Q: What does DFT-PBE give for lithium thallium gallium fluoride (LiTl2GaF6) in Fm-3m, No. 225?
A: The E_form is -2.37 eV per atom.